Simulation summary

When a neutral Ge vacancy (next to 8 Ti and 2 W) in Ti4WGe3 [C2/c] (32-atom cell, from the pure elements) is calculated with r2SCAN+SOC (remark: doubtful: it includes the strain energy of another functional's geometry), the ΔE_f is 3.88 eV.

We ran PBEsol on a neutral Al-on-Fe antisite (site 1 of 3) in Fe2Pt3Al [Cmmm] (36-atom supercell, referenced to the pure elements) and found that its ΔE_f is -1.88 eV.

When a neutral Te vacancy (next to 2 Cd and 2 Zn) in Cd3ZnS3Te [P1] (32-atom supercell, referenced to the pure elements) is calculated with r2SCAN+SOC (remark: doubtful: it includes the strain energy of another functional's geometry), the ΔE_f is 2.66 eV.

When a neutral Mn-on-Ni antisite (site 1 of 5) in VMnNi14 [P4/mmm] (32-atom supercell, referenced to the pure elements) is calculated with PBEsol, the ΔE_f is -0.38 eV.